With rev-vdW-DF2, we obtain for BHN(C(CH3)(NCH3))(CH3) adsorbed on Co(0001) a d_max(N-C) within the adsorbate of 1.48 angstrom and a C–C bond length in the adsorbate of 1.52 angstrom.